{"compound": "t-Hf0.5Zr0.5O2 (001) slab in vacuum (P42/nmc, 6 cation layers)", "system": "3.6 × 3.6 × 5.2 Å indexing cell, Hf,Zr alternating planes, laterally relaxed, areas of the bulk-cut cell, bare", "method": "r2SCAN on r2SCAN+rVV10 geometries", "remark": "not checked against measurements; the film left that phase as it relaxed, and what it became depends on the search", "slab energy in excess of the bulk crystal divided by the total area of both surfaces [J m-2]": 0.823, "total energy relative to the bulk m-phase (P21/c) [meV per cation]": 333.1}
{"compound": "a free-standing (112) film of 8 cation layers cut from tetragonal (P42/nmc) ZrO2", "system": "indexed on a 3.6 × 3.6 × 5.2 Å cell, in-plane lattice relaxed, with areas as cut, bare", "method": "PBEsol on r2SCAN+rVV10 geometries", "remark": "not checked against measurements; the film left that phase as it relaxed, and what it became depends on the search", "slab energy in excess of the bulk crystal divided by the total area of both surfaces [J m-2]": 0.948, "total energy relative to the bulk m-phase (P21/c) [meV per cation]": 352.2}